Compound  Space group  Case  Method  Remark  Result
baddeleyite-type HfO₂  -  point defect Ni(Hf), charge 0, spin 1, about C1 symmetry, nucleus: O with 1 Ni at 2.08 Å and 3 Hf at 2.09 to 2.20 Å, 2.08 Å from the atom with the most spin  DD-PBE0 on HSE06 geometries  the ground state is unsure  Fermi contact hyperfine coupling a_iso of ¹⁷O -27.3 MHz; ¹⁷O anisotropic hfi parameter (A∥ − a)/2 -6.49 MHz; ¹⁷O quadrupolar coupling constant C_Q -1.87 MHz; integrated spin magnetization in the atom's Voronoi volume 0.074 electrons
alpha-quartz SiO2  P3221  As on Si's site next to N on O's site, charge +1, spin 1/2, about C1 symmetry, nucleus: O with 2 Si at 1.60 to 1.63 Å, 2.76 Å from the atom with the most spin  HSE06  -  Fermi contact hyperfine coupling a_iso of ¹⁷O -0.37 MHz; ¹⁷O anisotropic hfi parameter (A∥ − a)/2 -2.14 MHz; ¹⁷O quadrupolar coupling constant C_Q -5.21 MHz; η_Q 0.20; integrated spin magnetization in the atom's Voronoi volume 0.010 electrons; site-projected net spin of p character (PAW sphere) 0.009 electrons